Computed values

compound, case, theory, remark, "W 4f7/2 core-level binding energy (CLBE, Fermi-level reference, aligned to one measured peak) [eV]", W 4f7/2 binding energy shift relative to the substrate peak [eV]
pristine tungsten (110) substrate, "surface W atom (bonded to H and 10 W; level with the adsorbate-free surface's top heavy atom; one of 2 alike) beside reacted Mo(NMe2)4 (split into C8H22MoN4 (on W) and 2 × H (on W)), surface coverage 0.88 nm⁻²", RPBE ΔSCF on r2SCAN+rVV10 geometries, "its lab check passed, but had no case like this; other products may be lower", 31.14, -0.25